| Crystal | Case | Method | Remark | NN distance around Ni [Å] |
|---|---|---|---|---|
| added Ni atom in a-AlN | q = +3, ensemble mean over amorphous models, lowest-energy site in each | r2SCAN | this method missed its lab check; a learned potential made the glass; charge or spin leaves the guest in some cells | 1.85 |
| one excess Ni atom in organosilicate low-k dielectric (SiCOH) with 1/4 of bridges as CH$_{2}$ | q = +2, ensemble mean over amorphous models, lowest-energy site in each | r2SCAN | this method missed its lab check; the glass is a bond-switching model | 1.97 |